crystal & symmetry & system & method & remark & result \\
\hline
VCr & Imma & (1 1 0) slab, slab thickness = 7.0 Å & DFT-r2SCAN & - & density of states within about 0.2 eV of the Fermi level 0.936 states/eV per atom \\
Pd₇GaAs₂ & I4/mmm & (1 0 0) slab, slab thickness = 5.9 Å & DFT-HSE06 & - & density of states within about 0.2 eV of the Fermi level 0.251 states/eV per atom \\
SrAuGa₂Sn & Imm2 & (0 1 0) slab, slab thickness = 9.3 Å & mBEEF & doubtful & density of states within about 0.2 eV of the Fermi level 0.444 states/eV per atom \\
Ba₂Sr₆Ca & C2/m & (1 0 0) slab, slab thickness = 12.6 Å & DFT-PBEsol & doubtful & density of states within about 0.2 eV of the Fermi level 1.606 states/eV per atom \\
NbPt₄Pd₂ & C2/m & - & DFT-HSE06 & - & density of states within about 0.2 eV of the Fermi level 0.564 states/eV per atom \\
Ru₄Co & - & thin film exposing the (0001) face, around 11 Å thick, {111} surface in the parent cubic setting & PBEsol+SOC & - & density of states within about 0.2 eV of the Fermi level 1.436 states/eV per atom; largest spin moment on one atom 1.117 μB; largest orbital moment on one atom, in size 0.076 μB \\
Pd6CuZn2 & Fmmm & - & HSEsol & - & density of states within about 0.2 eV of the Fermi level 0.264 states/eV per atom \\
MoCS & Cmc2₁ & - & DFT-PBEsol & - & density of states within about 0.2 eV of the Fermi level 0.203 states/eV per atom \\
ZnSnSbBi & R3m & - & r²SCAN+SOC & - & density of states within about 0.2 eV of the Fermi level 0.166 states/eV per atom; mean Fermi velocity 4.913 10⁵ m/s \\
CoNi2 & P-3m1 & - & rVV10 & - & density of states within about 0.2 eV of the Fermi level 1.184 states/eV per atom; mean Fermi velocity 3.082 10⁵ m/s; spin polarisation near the Fermi level -73.35 %; largest spin moment on one atom 1.648 μB \\
TaMo & P4mm & (1 1 0) slab, slab thickness = 6.8 Å & DFT-PBEsol & - & density of states within about 0.2 eV of the Fermi level 1.113 states/eV per atom \\
LaPtInGa2 & P4/nmm & (100) surface, 8.8 Å film & DFT-r2SCAN & - & density of states within about 0.2 eV of the Fermi level 0.567 states/eV per atom \\